First-principles data

Calculations on monoclinic Sr2V3O9H in P21/m, #11 with r2SCAN+U yield a density of 4.15 g/cm³ and an energy above competing phases of -27 meV/atom.